Computed values

crystal  symmetry  functional  theoretical E_gap [eV]
CaGaGeN3  Cc, monoclinic  DD-RSH-CAM with spin-orbit coupling  4.40